First-principles data

Sr_Hf–V_O pair at the 180° domain wall lying in the (010) plane of the polar o-phase (Pca2₁) of Hf0.5Zr0.5O2, Pbca-like DW, reversed tetragonal mode, in-register polar layers, c-layered cations, q = 0, pair at nonpolar parent positions (0, 0, 0) and (0.25, -0.25, -0.25), O site (CN = 3), ADW = 53 Å² per pair, DW motion via the through-cation-plane O path / r2SCAN+rVV10 (remark: not checked against measurements) / domain-wall motion barrier without the defect, for the same wall area: 0.743 eV
Si in place of Al at the 180° domain wall on (21-30) in wurtzite AlN, an IDB* with a kink every 2½ cells, whose step moves those kinks, at +2% biaxial strain across the polar axis, charge +1, one defect per 82 Å² of wall / r2SCAN+rVV10 (remark: not checked against measurements) / domain-wall motion barrier without the defect, for the same wall area: 0.835 eV